DFT results

optB88-vdW predicts that fluorite-type BaF2 (relaxed from C2/m) has a total energy relative to the CaF₂-type structure of 0.000 meV atom⁻¹.